r²SCAN predicts that Zr4CoPt [I422] has a shear modulus of 23.0 GPa, a Young's modulus of 64.9 GPa, a Poisson ratio of 0.41, a density of 8.81 g/cm³, a hydrostatic bulk modulus of 122 GPa and a universal anisotropy index of 1.8. r2SCAN shifted to the HSE06 gap predicts that K2ReF6 [P42/mnm] has a refractive index at 589 nm (across c) of 1.44 and a refractive index at 589 nm (along c) of 1.45. r²SCAN predicts that ScInS<sub>2</sub> [R-3m] has a hole mass (in the ab plane) of 0.71 m_e and a hole mass (along c) of 0.15 m_e. HSE06 predicts that BaSrMnSe<sub>3</sub> [Pnma] has a calculated least direct gap of 2.66 eV.